DFT results

* MoOS in F-43m: HSE theoretical band gap 1.87 eV
* HfZrP2Cl2 in Pm, sheet, 1 layer: PBE+D3(BJ) (remark: doubtful) hole mass (harmonic mean over directions) 1.494 m_e
* LaAlO3(100) slab in I4/mcm, 8.1 Å film: HSE06@PBE ionization potential 7.27 eV
* SbAs(11-20) slab in R3m, 6.1 Å film: r²SCAN mean distance to the nearest neighbour 2.563 Å, distance between the film's outermost nuclei 3.859 Å, shortest distance between two atoms 2.465 Å
* body-centered cubic Ta: GGA-PBE density of states within about 0.2 eV of the Fermi level 1.304 states/eV per atom, mean Fermi velocity 6.111 10⁵ m/s
* SnSb2Te4, Ti substituting for Sb in a sheet, 1 in 8: WC theoretical gap between filled and empty levels 0.000 eV
* Ta3NbO10 in Amm2: PW91 theoretical widest gap near the Fermi level 2.651 eV, theoretical gap between filled and empty levels 2.651 eV
* ScHf4N5 in I4/m: GGA-PBE density of states within about 0.2 eV of the Fermi level 0.268 states/eV per atom